Cs2CuMnI6 (space group I4/mmm) was studied in DFT-r2SCAN, where its density equals 4.774 g/cm³, its mean distance to the nearest neighbour equals 2.931 Å, its lattice constant a equals 8.329 Å, its lattice constant c equals 11.49 Å and its mean distance from I to its nearest neighbour equals 2.642 Å.
Within DFT-PBEsol, ordered In2Si0.5Ge0.5STe2 (space group Amm2, orthorhombic) is found to have a density of 6.120 g/cm³, a mean distance to the nearest neighbour of 2.752 Å, a lattice constant a of 5.911 Å, a lattice constant b of 5.906 Å, a lattice constant c of 17.63 Å and a mean distance from Ge to its nearest neighbour of 2.517 Å.
Co1 Rh2 S1 Se3 (space group R-3m, rhombohedral) was studied in DFT-r2SCAN, where its density equals 7.127 g/cm³, its mean distance to the nearest neighbour equals 2.266 Å, its lattice constant a equals 7.079 Å, its lattice constant c equals 17.19 Å, its mean distance from S to its 4 nearest neighbours equals 2.340 Å and its mean distance from Se to its 4 nearest neighbours equals 2.425 Å.
Al12 Co2 Ir1 Pt1 (space group Pm, monoclinic) was studied in DFT-PBEsol, where its density equals 5.790 g/cm³, its mean distance to the nearest neighbour equals 2.643 Å, its lattice constant a equals 4.859 Å, its lattice constant b equals 2.809 Å, its lattice constant c equals 17.49 Å and its β of the conventional cell equals 95.30 °.
Within r2SCAN+D3(BJ), In2 S3 Se2 (space group C2/m, monoclinic) is found to have a density of 4.569 g/cm³, a mean distance to the nearest neighbour of 2.520 Å, a lattice constant a of 12.38 Å, a lattice constant b of 3.790 Å, a lattice constant c of 9.002 Å and a β of the conventional cell of 123.7 °.
VWC2 (space group P4/mmm) was studied in DFT-r2SCAN, where its density equals 11.00 g/cm³, its mean distance to the nearest neighbour equals 2.130 Å and its mean distance from C to its 2 nearest neighbours equals 2.130 Å.
Within DFT-r2SCAN, Co1 Pb1 Sn1 (space group P4/mbm, tetragonal) is found to have a density of 10.97 g/cm³, a mean distance to the nearest neighbour of 2.719 Å, a lattice constant a of 6.451 Å, a lattice constant c of 5.598 Å and a mean distance from Pb to its 4 nearest neighbours of 2.818 Å.
ordered Mg0.5Cd0.5S (space group Cm, monoclinic) was studied in DFT-r2SCAN, where its density equals 3.482 g/cm³, its mean distance to the nearest neighbour equals 2.469 Å, its lattice constant a equals 13.52 Å, its lattice constant b equals 4.083 Å, its lattice constant c equals 7.049 Å and its β of the conventional cell equals 100.1 °.
ordered Ag2Al0.75Ga0.25 (space group Cm, monoclinic) was studied in DFT-PBEsol, where its density equals 8.679 g/cm³, its mean distance to the nearest neighbour equals 2.791 Å, its lattice constant a equals 8.188 Å, its lattice constant b equals 7.782 Å, its lattice constant c equals 6.421 Å and its β of the conventional cell equals 108.5 °.
Within DFT-r2SCAN, Ge3 Pb3 Sn2 (space group Fmm2, orthorhombic) is found to have a density of 6.854 g/cm³, a mean distance to the nearest neighbour of 2.651 Å, a lattice constant a of 8.986 Å, a lattice constant b of 9.062 Å, a lattice constant c of 12.82 Å and a mean distance from Sn to its 4 nearest neighbours of 2.833 Å.
Ga1 In2 Mg6 (space group Immm, orthorhombic) was studied in DFT-r2SCAN, where its density equals 3.814 g/cm³, its mean distance to the nearest neighbour equals 3.030 Å, its lattice constant a equals 4.359 Å, its lattice constant b equals 9.200 Å, its lattice constant c equals 9.666 Å and its mean distance from Mg to its 12 nearest neighbours equals 3.126 Å.
Au1 Ta2 W1 (space group Ama2, orthorhombic) was studied in DFT-r2SCAN, where its density equals 18.03 g/cm³, its mean distance to the nearest neighbour equals 2.641 Å, its lattice constant a equals 5.166 Å, its lattice constant b equals 7.279 Å, its lattice constant c equals 7.276 Å and its mean distance from W to its 14 nearest neighbours equals 2.989 Å.